Within PET-OMat-S (machine-learned potential), rhombohedral BaTl2As2 (space group R-3m) is found to have a min. optical phonon freq. at Γ (imag. as negative) of 34.42 cm-1.
rhombohedral AlBP2 (space group R3m) (+2% uniaxial strain along [0001], other dimensions held) was studied in PET-OMat-S (machine-learned potential), where its min. optical phonon freq. at Γ (imag. as negative) equals 166.1 cm-1.
NbMo5Pt2 (space group P-4m2) was studied in PET-OMat-S (machine-learned potential), where its min. optical phonon freq. at Γ (imag. as negative) equals 77.81 cm-1.
orthorhombic V2CN (space group Amm2) was studied in PET-OMat-S (machine-learned potential), where its min. optical phonon freq. at Γ (imag. as negative) equals 191.2 cm-1.
Within PBEsol, γ-MoNi3 is found to have a min. optical phonon freq. at Γ (imag. as negative) of 144.8 cm-1.
rhombohedral In3BSbAs3 (space group R3m) was studied in PBEsol, where its min. optical phonon freq. at Γ (imag. as negative) equals 33.61 cm-1.
Within r²SCAN, Ag4Ge2S2Te3Se (space group P1) is found to have a min. optical phonon freq. at Γ (imag. as negative) of 21.64 cm-1.
Within LDA, α-VIr (space group Cmmm) is found to have a min. optical phonon freq. at Γ (imag. as negative) of 126.0 cm-1.
Within rVV10, trigonal In2Ga2STe3 (space group P3m1) (+3% biaxial strain in the (0001) plane, other dimensions held) is found to have a min. optical phonon freq. at Γ (imag. as negative) of 14.57 cm-1.
Within LDA, cubic CdRh2In (space group Fm-3m) is found to have a min. optical phonon freq. at Γ (imag. as negative) of 159.4 cm-1.
cubic perovskite CsHgF3 (space group Pm-3m) (-2.4% biaxial strain in the (111) plane) was studied in PBEsol, where its min. optical phonon freq. at Γ (imag. as negative) equals 48.12 cm-1.
Ga2Al3N5 (space group R3m) was studied in PET-OMAD-S (machine-learned potential), where its min. optical phonon freq. at Γ (imag. as negative) equals 93.38 cm-1, its average κL at 300 K equals 114.2 W/m·K, its phonon thermal conductivity perpendicular to the c-axis at 300 K equals 139.1 W/m·K and its κl,avg (300 K, no isotope scattering) equals 121.3 W/m·K.
Within r²SCAN, cubic ZrO2 is found to have a min. optical phonon freq. at Γ (imag. as negative) of 243.2 cm-1.
Within PET-MAD-S 1.6+D3(BJ) (machine-learned potential), TiS3 (space group Cmcm) (-1.5% biaxial strain in the (010) plane) is found to have a min. optical phonon freq. at Γ (imag. as negative) of 66.17 cm-1.
monoclinic GaBrI2 (space group C2/m) was studied in HSE06+D3, where its min. optical phonon freq. at Γ (imag. as negative) equals 17.63 cm-1.
trigonal Zr2TiS2Se4 (space group P3m1) was studied in r2SCAN+rVV10, where its min. optical phonon freq. at Γ (imag. as negative) equals 22.79 cm-1.